Crystal & Symmetry & System & Functional & Remark & E_form [eV] \\
\hline
HfTi₃Cu₂ & P4mm & neutral hafnium-on-copper antisite (Hf_Cu) (13-fold site), 24-atom cell, chemical potentials of the pure elements & PET-OMat-S (machine-learned potential) & - & 1.78 \\
Hg2Zn2SeTe3 & Pm & neutral Zn vacancy (site 2 of 4), 32-atom cell, from the pure elements & r²SCAN & - & 2.18 \\
LiSrCrF₆ & P312 & neutral fluorine vacancy (V_F), 27-atom cell, chemical potentials of the pure elements & HSE & doubtful: it includes the strain energy of another functional's geometry & 5.02 \\
Y₃IrAl₃SnGe & P3 & neutral aluminum vacancy (V_Al), 27-atom cell, chemical potentials of the pure elements & rev-vdW-DF2 & doubtful: it includes the strain energy of another functional's geometry & 1.93 \\
LaN2 & I4/mmm & neutral La vacancy, 24-atom cell, La-rich & HSE & doubtful: it includes the strain energy of another functional's geometry & 4.65 \\
Ni₅Ga₂Si & I4/mmm & neutral silicon vacancy (V_Si), 32-atom cell, chemical potentials of the pure elements & HSE & doubtful: it includes the strain energy of another functional's geometry & 3.52 \\
Co₂Al₅ & P6₃/mmc & neutral cobalt-on-aluminum antisite (Co_Al) (next to 8 Al and 4 Co), 28-atom cell, Co-rich growth conditions & MACE-MPA-0 (machine-learned potential) & - & -0.18 \\
CaPt2AlSi & P4/nmm & neutral Pt vacancy (4-fold site), 30-atom cell, from the pure elements & GGA-PBEsol & - & 1.94 \\
Pt₅AgSi & P4/mmm & neutral platinum vacancy (V_Pt) (11-fold site), 28-atom cell, chemical potentials of the pure elements & TM & doubtful: it includes the strain energy of another functional's geometry & 1.86 \\
Sc₄AsSb₃ & Cmmm & neutral scandium vacancy (V_Sc) (next to 2 As and 4 Sb), 32-atom cell, chemical potentials of the pure elements & r²SCAN & - & 4.37 \\
Ta₃W₁₃ & Amm2 & neutral tantalum vacancy (V_Ta) (next to 1 Ta and 7 W), 32-atom cell, Ta-rich growth conditions & GGA-PBEsol & - & 4.63 \\
Ti₃Cu₂O & P4₁32 & neutral native oxygen interstitial (Oᵢ), 24-atom cell, chemical potentials of the pure elements & GGA-PBEsol & - & -2.92 \\
ZrSn₃S₇Te & P3m1 & neutral sulfur vacancy (V_S) (site 3 of 7), 36-atom cell, chemical potentials of the pure elements & SevenNet-0 (machine-learned potential) & doubtful: it includes the strain energy of another functional's geometry & 1.01 \\
Au4InBiSb2 & I4/mmm & neutral In-on-Bi antisite, 32-atom cell, from the pure elements & HSE & doubtful: it includes the strain energy of another functional's geometry & -0.36 \\
Ba₂TiFeO₆ & Fm-3m & neutral iron vacancy (V_Fe), 40-atom cell, chemical potentials of the pure elements & SOGGA & doubtful: it includes the strain energy of another functional's geometry & 6.24 \\
Zn₂SnSe₄ & I-42m & neutral selenium vacancy (V_Se), 35-atom cell, chemical potentials of the pure elements & HSE & - & 1.83 \\
KCu2TaSe4 & Pm & neutral O interstitial, 32-atom cell, from the pure elements & SevenNet-l3i5 (machine-learned potential) & - & -1.42 \\
RbKMg2Bi2 & P4mm & neutral K-on-Rb antisite, 24-atom cell, from the pure elements & MS2 & doubtful: it includes the strain energy of another functional's geometry & -0.01 \\
Nb₂WVS₈ & Pmm2 & neutral vanadium-on-niobium antisite (site 2 of 2), 24-atom cell, chemical potentials of the pure elements & GGA-PBEsol & doubtful: it includes the strain energy of another functional's geometry & 0.52 \\
CsRbK₂Cl₄ & P2/m & neutral rubidium-on-cesium antisite (Rb_Cs), 32-atom cell, chemical potentials of the pure elements & rVV10 & doubtful: it includes the strain energy of another functional's geometry & 0.05 \\
Ca₃Pd₂ & P4/mbm & neutral calcium vacancy (V_Ca) (4-fold site), 30-atom cell, Pd-rich growth conditions & HSE & doubtful: it includes the strain energy of another functional's geometry & 0.13 \\
Y2HfZrN4 & P2/m & neutral Hf-on-Zr antisite, 64-atom cell, from the pure elements & GGA-PBEsol & - & -0.02 \\
Fe₂Pt & Pnma & neutral interstitial boron (Bᵢ), 24-atom cell, Fe-rich growth conditions & GGA-PBEsol & - & -0.03 \\
Ba₃NbFe₂O₉ & P-3m1 & neutral barium vacancy (V_Ba) (site 1 of 2), 30-atom cell, chemical potentials of the pure elements & r²SCAN & - & 8.53 \\
Hf₂SnGeO₈ & P2/m & neutral oxygen vacancy (V_O) (next to 1 Ge and 2 Hf), 24-atom cell, chemical potentials of the pure elements & MACE-MPA-0+D3(BJ) (machine-learned potential) & - & 5.48 \\
Sc₂PbZrO₆ & Pmn2₁ & neutral zirconium vacancy (V_Zr), 40-atom cell, chemical potentials of the pure elements & SevenNet-l3i5 (machine-learned potential) & - & 9.97 \\
Ba₂Pt₄NiGe₃ & P-4m2 & neutral nickel-on-germanium antisite (Ni_Ge) (4-fold site), 30-atom cell, chemical potentials of the pure elements & GGA-PBEsol & - & 1.56 \\
WMo₃S₂Te₆ & Cm & neutral molybdenum-on-tellurium antisite (Mo_Te) (site 2 of 6), 24-atom cell, chemical potentials of the pure elements & rVV10 & doubtful & 3.81 \\
Pt9Pd2Sb & P4/mmm & neutral Pt vacancy (site 2 of 4), 24-atom cell, from the pure elements & r²SCAN & - & 0.87 \\
YZnRhGe₂ & I-4m2 & neutral yttrium vacancy (V_Y), 25-atom cell, chemical potentials of the pure elements & GGA-PBEsol & - & 4.26 \\
ScInAl & P-6m2 & neutral indium-on-scandium antisite (In_Sc), 36-atom cell, chemical potentials of the pure elements & BLYP & doubtful: it includes the strain energy of another functional's geometry & 2.11 \\
SrPd₄Al₈ & C2/m & neutral palladium-on-aluminum antisite (Pd_Al) (10-fold site), 26-atom cell, chemical potentials of the pure elements & GGA-PBEsol & - & -0.25 \\